{"formula": "HCl/a-SiO2 (4.1 F nm⁻²)", "case": "coverage 0.69 per nm², intact", "xc": "rev-vdW-DF2//r2SCAN+rVV10", "remark": "not checked against measurements; one small patch, and a learned potential made the glass; the surface is metastable, as it has a lower form", "energy of adsorption, negative when adsorption is favorable [eV]": -0.26}
{"formula": "low-density amorphous InGaZnO4 (4.75 g/cm³)", "case": "Ga atom (bonded to 4 O; 3.25 Å from the defect) at an O vacancy holding one H (charge +1; as H on metal; the missing O was bonded to 2 In and 1 Ga; nearest metals Ga at 1.8 Å, In at 2.3 Å, In at 2.4 Å, Ga at 3.3 Å and Zn at 3.4 Å)", "xc": "r2SCAN", "remark": "such values missed their lab check; a learned potential made the glass; the sign means little, as η is near 1", "C_Q (e²qQ/h) of ⁷¹Ga [MHz]": -14.3, "electric field gradient asymmetry parameter": 0.95}